Calculations on Ag4TeS7 (P1) with DFT (PBEsol) (remark: doubtful: the cell and its end members may not have kept one structure) yield an excess enthalpy over a mechanical mixture of Cc AgS<sub>2</sub> and Cc AgTe<sub>2</sub> of -14.33 meV/atom.